DFT results

## As2Sc2Se3Te3 (space group No. 6), at 4 GPa
GW (G₀W₀@HSE06) results
calculated lowest direct bandgap: 0.636 eV

## CuAu-I-type MnPt, +2.25% uniaxial strain along [100], other dimensions held
HSE06 hybrid DFT results
net magnetization: 0.00 μ_B/atom

## intermetallic Hf3Ti3Ir2 (space group No. 155)
DFT (PBEsol) results
formation enthalpy: -0.52 eV per atom

## Fe3Al (space group Fm-3m), -1.2% uniaxial strain along [111]
HSE06 hybrid DFT results
remark: doubtful: the cells may be in different spin or electronic states, so their differences needn't come from the stated change
net magnetization: 2.11 μ_B/atom
experimental value: unstrained Fe3Al (Fm-3m): saturation moment per atom = 1.3 μB

## RbIrS2 (space group P-3m1)
HISS results
calculated band gap Eg: 2.99 eV

## WOs2Ni (space group P4/mmm)
DFT (PBEsol) results
calculated band gap Eg: 0.00 eV

## lanthanum rhenium boride LaRe2B2 (space group No. 139)
DFT-LDA results
density of states within about 0.2 eV of the Fermi energy: 0.486 states/eV per atom

## PSeSN3Cl2 (space group P-1), on the lattice of VSeSN3Cl2
HSE06 hybrid DFT results
calculated lowest direct bandgap: 0.988 eV

## Al2Co2HfIr2Re (space group No. 115)
MACE-MPA-0 (machine-learned potential) results
c44: 102.3 GPa
Poisson's ratio (Hill): 0.352
longitudinal wave speed cL in a polycrystal: 4.898 km s⁻¹
transverse acoustic velocity vT in polycrystalline form: 2.343 km s⁻¹
Debye temperature from elastic constants: 323.8 K

## potassium lanthanum tin oxide KLaSn2O6 (space group No. 121), -1% biaxial strain in the (001) plane
r2SCAN meta-GGA results
total energy per atom referenced to zero strain: 2.717 meV atom⁻¹
mean in-plane stress σ∥ (positive = tensile): -3.030 GPa

## CrAsS4 (space group C2/m), started as C2/m (form 2)
PBEsol+SOC results
remark: doubtful: it includes the strain energy of another functional's geometry
ΔE relative to C2/m (form 1): -69.32 meV atom⁻¹

## intermetallic RuPd3 (space group No. 221), on the lattice of FePd3
r2SCAN meta-GGA results
density of states within about 0.2 eV of the Fermi energy: 1.448 states/eV per atom

## α-Ga2O3 (space group No. 167), +2.4% biaxial strain in the (10-10) plane, other dimensions held
HSE06 hybrid DFT results
remark: doubtful
orientationally averaged effective hole mass (harmonic average): 1.205 m₀

## intermetallic TiPd2Ag4 (space group No. 12)
BEEF-vdW results
formation enthalpy: -0.14 eV per atom

## strontium zinc fluoride SrZnF4 (space group No. 63)
r2SCAN meta-GGA results
calculated band gap Eg: 4.80 eV

## niobium chromium aluminum carbide Nb3CrAl2C2 (space group No. 156)
PET-OMat-S (machine-learned potential) results
GH: 104.3 GPa
VRH-averaged elastic modulus E: 257.0 GPa
c11: 289.1 GPa
c12: 82.53 GPa
c13: 109.7 GPa
c33: 254.7 GPa